Computed values

Task: estimate the HSE06-D3(BJ)//r2SCAN+rVV10 result for the reaction Zn-O-H* + ZnEt2 → Zn-O-ZnEt* + C2H6 (next cycle's ligand exchange; following O-H* + ZnMe2 → O-ZnMe* + CH4 and then O-ZnMe* + H2O → O-Zn(OH)* + CH4; the grafted Zn is bonded to one O and one OH of the surface) on (101) face of α-cristobalite (SiO<sub>2</sub>) bearing 4.9 single silanols (≡Si–OH) per square nanometre (1.63 nm² cell) (remark: not checked against measurements; the reference surface relaxed to a lower form).
Answer: reactant E<sub>ad</sub> (negative for exothermic adsorption) -0.70 eV, reaction energy from separated reactants to separated products -1.07 eV, reaction energy from isolated reactants to adsorbed products (before desorption) -1.09 eV and energy required to desorb the gaseous product 0.02 eV